Simulation summary

* Ba2NbSnO6 [No. 225]: MS2 (remark: doubtful: it includes the strain energy of another functional's geometry) energy of mixing from BaSnO3 and BaNbO3 in the Pm-3m structure 72.79 meV/atom